{"compound": "tetragonal Al₃Ga₂Zr", "space_group": "No. 115", "method": "r2SCAN", "volume [Å³/atom]": 18.0}
{"compound": "trigonal Ga₄In₂PAs₅", "space_group": "No. 156", "method": "WC", "volume [Å³/atom]": 24.5}